First-principles data

YSeF (P-6m2); r²SCAN; formation energy from the elements: -3.20 eV atom⁻¹
Au2Ag6Sb (Immm); WC (remark: doubtful: it includes the strain energy of another functional's geometry); formation energy from the elements: 0.01 eV atom⁻¹
ZrS2 (P21/m); r2SCAN+rVV10; formation energy from the elements: -1.87 eV atom⁻¹; vs experimental value: ZrS2 (P-3m1): formation enthalpy -135.3 kcal/mol (298 K)
Au3InSb2 (I4/mmm); r2SCAN+SOC (remark: doubtful: it includes the strain energy of another functional's geometry); formation energy from the elements: -0.09 eV atom⁻¹
ZnSnPSb (Cc); rev-vdW-DF2 (remark: doubtful: it includes the strain energy of another functional's geometry); formation energy from the elements: -0.10 eV atom⁻¹
CeRu2P2 (I4/mmm); BLYP (remark: doubtful: it includes the strain energy of another functional's geometry); formation energy from the elements: -0.83 eV atom⁻¹
Cs2CuAgO2 (Fmmm); MACE-MPA-0 (machine-learned potential); formation energy from the elements: -0.97 eV atom⁻¹
Hf3Ru2Ni (P4/mmm); HSE (remark: doubtful: it includes the strain energy of another functional's geometry); formation energy from the elements: -0.75 eV atom⁻¹